## gas-phase dissociative ionization e⁻ + BH3(thf) → BH2(thf)⁺ + H + 2 e⁻, thf: tetrahydrofuran
CCSD(T)//ωB97X-D3(BJ) results
remark: not checked against measurements
thermochemical threshold energy at 0 K: 8.98 eV

## gas-phase reaction Al(CH3)ClF → AlCl + CH3F
CCSD(T)//PBE0-D3(BJ) results
remark: not checked against measurements
reaction enthalpy at 298 K: 344.1 kJ/mol

## unmodified tungsten (110), ordered monolayer of the carboxylic acid C13H26O2 (R-COOH → RCOO* + ½ H2, R = dodecyl), 3.54 molecules per square nanometre, with 1 in the computational cell
rev-vdW-DF2 results
remark: this kind of calculation missed its lab check; such changes were mostly too negative; a carboxylate has bent over, and binds through its carbon too; a packing with broken molecules is lower, so the layer may not last
change in work function on coating: -1.08 eV

## amorphous oxide of In and Zn in the atomic ratio 1:1, Zn atom (bonded to 4 O; 3.08 Å from the defect) at an O vacancy holding two H (charge +2; as one H on metal and a hydroxyl; the missing O was bonded to 2 In and 1 Zn; nearest metals Zn at 1.9 Å, In at 2.0 Å, In at 2.3 Å, In at 3.2 Å and In at 3.4 Å)
DFT-r2SCAN results
remark: not checked against measurements; a learned potential made the glass; without the cell's charged background, about 0.2 eV higher per unit of positive charge; with the core hole its sign may differ
initial-state Zn 1s binding-energy shift (relative to its element's mean in the defect-free film): -0.06 eV
initial-state Zn 1s binding-energy shift (relative to the same atom without the defect): 0.09 eV

## neon–strontium neutral-atom pair in isolation, most stable electronic state found, E = 0 for the dissociated atoms
scalar-relativistic Hartree-Fock results
remark: not checked against measurements
interaction energy (3 Å apart): 0.239 eV
interaction energy (3.25 Å apart): 0.169 eV
interaction energy (3.5 Å apart): 0.116 eV

## magnesium- and tungsten-codoped wurtzite GaN, with 25% and 8.33% of cation sites occupied, respectively, zero stress, single Ga$_{32}$Mg$_{12}$W$_4$N$_{48}$ SQS, monodomain state
DFT (LDA) results
remark: the same calculation in r2SCAN+rVV10 missed its lab check; the gap is narrow, which makes responses unsure
piezoelectric constant d33: 5.8 pm/V
piezoelectric constant d31: -2.5 pm/V
piezoelectric constant d15: -4.1 pm/V
piezoelectric constant d33,f of a clamped film (along c): 4.08 pm/V

## fluorine-terminated m-ZrO$_2$(-111) with a F surface density of 18.0 nm⁻², reaction Zr* + 4 F* + HI(g) → Zr vacancy + ZrF3I(g) + HF(g) at a top Zr atom (originally bonded to already come out onto the surface, 6.4 Å from its site, and has 6 F), rebuilt surface geometry, in-plane cell area 1.33 nm²
r2SCAN+rVV10 results
remark: this method missed its lab check on which materials etch; the surface has many rebuilt forms, and lower ones may exist; the surface is metastable, as it has a lower form
overall reaction energy per atom removed: 2.83 eV

## Σ = 3 (44-5)/(-2-27)[1-10] asymmetrical tilt boundary in CsCl-type NiAl
RPBE results
remark: not checked against measurements
grain boundary energy: 0.476 J/m²

## amorphous InGaZnO_x (In/Ga/Zn molar ratio 1/1/2), O atom (bonded to 2 In and 2 Zn; 2.97 Å from the defect) at interstitial H (charge -1; as H on metal; nearest metals Zn at 1.7 Å, Ga at 1.7 Å, Zn at 2.9 Å, Zn at 3.0 Å and In at 3.3 Å)
DFT-r2SCAN results
remark: such values missed their lab check; a learned potential made the glass; usually not the lowest form at this charge; includes a lasting rearrangement of the glass
quadrupole coupling C_Q of ¹⁷O: -1.58 MHz
field-gradient asymmetry η: 0.14

## amorphous In-Ga-Zn oxide (In:Ga:Zn = 1:3:6), Zn atom (bonded to 3 O; to 4 O without the defect; 2.61 Å from the defect) at an O vacancy holding one H (charge -1; as H on metal; the missing O was bonded to 1 Ga and 3 Zn; nearest metals Ga at 1.8 Å, Zn at 1.9 Å, Zn at 2.2 Å, Zn at 2.6 Å and Zn at 3.3 Å)
HSE06 on r2SCAN geometries results
remark: such values missed their lab check; a learned potential made the glass; metals trap two of the electrons, and in HSE06 such forms are almost never as stable as charge +1
quadrupole coupling C_Q of ⁶⁷Zn: 52.7 MHz

## adlayer of acac on Ru/Si-terminated CsCl-type RuSi(110), 1.7 nm² cell, acac: acetylacetonate
rev-vdW-DF2 results
remark: the surface itself rearranges; a forced packing, past saturation
work function (4.7 per nm²): 4.57 eV
mean Bader charge per adsorbate (4.7 per nm²): -1.07 e

## zinc blende ZnSe (space group #216), gallium on the zinc site (Ga$_\text{Zn}$)
DFT-r2SCAN results
distance from the Ga atom to its nearest neighbour, Se (charge +1): 2.42 Å
displacement of the Ga atom from the lattice site (charge +1): 0.01 Å

## the gas-phase ion-pair formation e⁻ + Mo(NtBu)F → Mo(NtBu)⁺ + F⁻ + e⁻
B2GP-PLYP-D3(BJ)//ωB97X-D3(BJ) results
remark: not checked against measurements; spin-contaminated
thermochemical threshold energy at 0 K: 8.89 eV

## interstitial C at the coincidence interface of Al3Sc(111) with Si-terminated 3C-SiC(111), 1.16 nm² of interface per solute atom, surface cell ratio 4:13, relative rotation 13.9°, residual SiC strain 4.1% / 4.1%
RPBE results
remark: the same calculation in r2SCAN missed its lab check; an idealized interface, with no sites tried inside the SiC; the conductor would break within itself first
Rice-Wang change in the work of separation per solute atom (negative if embrittling) (solute on the Al3Sc fracture surface): 0.04 eV

## otherwise adsorbate-free Si(001)-(2×1), reaction GeH2* → GeH* + H* (decomposition of an adsorbed fragment; the group's H moves to a surface Si atom that is bonded to its site) bridging neighbouring atoms of two dimers in one row (Si and Si), 2.36 nm² supercell
r2SCAN+rVV10 results
remark: this method missed its lab check on barriers; a state with two lone dangling bonds may have a lower, spin-polarized form
activation barrier: 0.81 eV
reverse barrier: 0.94 eV

## non-crystalline SiO$_2$ with 4.1 surface OH groups per square nanometer, C6H6 adsorbed, A = 1.45 nm², P = 10 Pa
transition-state theory on HSE06-D3(BJ)//r2SCAN+rVV10 results
remark: not checked against measurements; one patch of a glass that a learned potential made; the slab has a lower form
log10 of the equilibrium fractional coverage by the intact molecule, ignoring reactions (250 °C): -4.2